DFT results

HfPt5Sb [P4/mmm]; r²SCAN; electrons per atom (filled shells, Hf 5d) 2.9; band centre from the Fermi level (filled shells, Hf 5d) -4.33 eV; electrons per atom (filled shells, Pt 5d) 9.0; band centre from the Fermi level (filled shells, Pt 5d) -3.95 eV; electrons per atom (filled shells, Sb 5s) 1.6; band centre from the Fermi level (filled shells, Sb 5s) -10.72 eV
chalcopyrite BeGeP2; r²SCAN; electrons per atom (filled shells, Ge 4s) 1.3; band centre from the valence band top (filled shells, Ge 4s) -9.60 eV; electrons per atom (filled shells, Ge 4p) 2.4; electrons per atom (filled shells, P 3p) 3.6; band centre from the valence band top (filled shells, P 3p) -3.30 eV